Computed values

Crystal & System & Functional & Remark & Reaction energy with the products still adsorbed, referenced to the separated reactants [eV] & Reaction energy between isolated reactants and isolated products [eV] & Product desorption energy [eV] \\
\hline
amorphous HfO₂ with 6.7 OH/nm² & reaction C11H19O2* + H2O → Hthd + OH* at a full inhibitor layer of 2,2,6,6-tetramethyl-3,5-heptanedione (enol) (bound by Hthd + OH* → C11H19O2* + H2O; 1.7 per nm²), simulation cell cross-section 1.19 nm² & rev-vdW-DF2//r2SCAN+rVV10 & r2SCAN+rVV10 missed its lab check on layers' densities and losses; one patch of a glass that a learned potential made & 0.75 & 0.99 & 0.24 \\